{"formula": "Rb2U3O9", "sg": "Pmmm", "xc": "r2SCAN", "bulk modulus [GPa]": 123}
{"formula": "ZrRu3C", "sg": "Pm-3m", "xc": "r2SCAN", "bulk modulus [GPa]": 277}